Crystal & Symmetry & System & Method & Surface energy per unit area [J/m2] \\
\hline
Zr4ZnIn & C2/m & (100) surface, 14.6 Å film & PET-OMAD-S (machine-learned potential) & 2.01 \\